We ran r2SCAN+rVV10 on the etch step *HfF4 + HCl(g) → *HfF4-Cl + H (on 1 O) (HCl splitting its H-Cl bond) on fluorinated monoclinic HfO2(-111) surface at a F coverage of 18.3 nm⁻² (at a site where one Hf atom starts bonded to O at 1.96, O at 1.98, O at 2.22, F at 2.01, F at 2.05, F at 2.14, F at 2.34 Å, 1.31 nm² cell) (remark: the surface is metastable, as it has a lower form) and found that its TS Bader partial charge on the reacting Hf atom is 2.77 e, its TS Bader partial charge on the reacting O atom is -1.31 e, its TS Bader partial charge on the reacting Cl atom is -0.54 e and its TS Bader partial charge on the reacting H atom is 0.55 e.